Calculated properties

We ran r²SCAN on Ca2SnN2 [C2/m] and found that its Debye temperature (elastic) is 447.1 K.

When monoclinic IrSnTe4 [P2/m] is calculated with HSE06+D3(BJ), the Debye temperature (elastic) is 239.0 K.